First-principles data

crystal & symmetry & functional & remark & result \\
\hline
RuAcSr2O6 & P21/c, no. 14 & r2SCAN & - & distance between the nearest ruthenium and oxygen atoms 1.96 angstrom; distance between the nearest actinium and oxygen atoms 2.43 angstrom; distance between the nearest strontium and oxygen atoms 2.51 angstrom \\
Ga2Pd5Sr & Immm, no. 71 & r2SCAN & metallic, and in good metals electrons carry most of the heat & B/G ratio 2.61; P-wave velocity VP 4.36 km/s; transverse sound velocity 2.20 km/s; average acoustic velocity 2.46 km/s; characteristic Debye temperature Θ 280 K; lower limit of lattice thermal conductivity 0.71 W/m-K \\
SrAgScTe2Se & Cmcm & HSE06 & - & calculated VBM–CBM gap 1.25 eV \\
BeEuH4 & Pnma, no. 62 & r2SCAN & - & site-resolved magnetic moment (Eu) 6.65 Bohr magnetons \\
FeIr2 & C2/m & r2SCAN & - & average partial charge on iron by Bader partitioning 0.75 e; average partial charge on iridium by Bader partitioning -0.37 e \\
ordered NpBr0.5Cl2.5 & Pm, no. 6 & r2SCAN+U & - & mean atoms-in-molecules (AIM) basin volume for Np 20.1 Å^3; mean atoms-in-molecules (AIM) basin volume for Br 32.1 Å^3; mean atoms-in-molecules (AIM) basin volume for Cl 26.9 Å^3 \\
Eu4Na5Si4O16F & I-4, no. 82 & r2SCAN & - & depth of the opposite-spin VBM below the overall VBM 0.46 eV; energy of the other spin channel's band edge above the conduction band minimum 3.87 eV \\
colquiriite-type GaSrLiF6 & - & r2SCAN & - & stiffness matrix element C11 98.9 GPa; stiffness matrix element C12 41.4 GPa; stiffness matrix element C13 47.3 GPa; stiffness matrix element C33 95.6 GPa; stiffness matrix element C44 41.9 GPa; stiffness matrix element C15 18.3 GPa \\